Simulation summary

Calculations on HgF2 in Fm-3m with SevenNet-l3i5 (machine-learned potential) yield a ΔHf of -1.46 eV/atom. In experiments on HgF2 (Fm-3m), the formation enthalpy is -400 kJ/mol (298 K).
Calculations on Mg2 N3 Ta1 in C2/c, #15 with DFT-HSE06 yield a ΔHf of -1.18 eV/atom.
Calculations on LaHf2Ga2 in I4/mmm with PET-OMat-S (machine-learned potential) yield a ΔHf of -0.36 eV/atom.
With r²SCAN+D3(BJ), we obtain for Hf3STe5 in R3 a ΔHf of -1.13 eV/atom.
With SCAN+rVV10, we obtain for Cd1 Cu1 F1 Te1 in P4/nmm, #129 a ΔHf of -0.92 eV/atom.
Calculations on TiSiO4 in I-4m2 with DFT-PBEsol yield a ΔHf of -2.91 eV/atom.
Calculations on Hf1 Mo1 Ti1 Zn1 in P4mm, #99 with PET-OMat-S (machine-learned potential) yield a ΔHf of -0.18 eV/atom.
With DFT (LDA), we obtain for C3 Hf1 Ta2 V1 in R3m, #160 (remark: doubtful: it includes the strain energy of another functional's geometry) a ΔHf of -0.62 eV/atom.
With DFT-HSE06, we obtain for HfNbCGa in P63mc (remark: doubtful: it includes the strain energy of another functional's geometry) a ΔHf of -0.78 eV/atom.
With DFT-r2SCAN, we obtain for Ga5PSb4 in I-4 a ΔHf of -0.27 eV/atom.
Calculations on TiZrIn in P63/mmc with MS1 yield a ΔHf of -0.30 eV/atom.
Calculations on Ga6 Sr1 in P4/mmm, #123 with BLYP (remark: doubtful: it includes the strain energy of another functional's geometry) yield a ΔHf of -0.23 eV/atom.
With DFT-HSE06, we obtain for Cu2 Sc1 Y1 in P4/mmm, #123 a ΔHf of -0.26 eV/atom.
Calculations on La2AlInO6 in R-3 with MS-PBEl (remark: doubtful: it includes the strain energy of another functional's geometry) yield a ΔHf of -2.85 eV/atom.
With DFT-r2SCAN, we obtain for S4 Sc1 Y1 in P-1, #2 a ΔHf of -1.91 eV/atom.
Calculations on ordered Mg₀.₇₅Zn₀.₂₅Se in R-3m, #166 with DFT (LDA) yield a ΔHf of -1.00 eV/atom.
With MS-PBEl, we obtain for Ag3 In1 in I4/mmm, #139 a ΔHf of -0.07 eV/atom.
Calculations on Hg4 S1 Se1 Te2 in R3m, #160 with AM05 (remark: doubtful: it includes the strain energy of another functional's geometry) yield a ΔHf of -0.16 eV/atom.
Calculations on Ir2 Mo2 Rh1 Ru3 in Amm2, #38 with optPBE-vdW yield a ΔHf of -0.24 eV/atom.
With PET-OMat-S (machine-learned potential), we obtain for Ag3 Pd5 in Cmmm, #65 a ΔHf of -0.04 eV/atom.
Calculations on K2 Na1 O4 Sb1 in I-4, #82 with PBEsol+D3 yield a ΔHf of -1.67 eV/atom.
Calculations on Al1 As4 Ga1 In2 in Amm2, #38 with DFT-r2SCAN yield a ΔHf of -0.45 eV/atom.
Calculations on W2Nb2S4TeSe3 in Pm with DFT-HSE06 (remark: doubtful: it includes the strain energy of another functional's geometry) yield a ΔHf of -0.82 eV/atom.
With r²SCAN+SOC, we obtain for Ru1 Ti5 in P4/mmm, #123 a ΔHf of -0.24 eV/atom.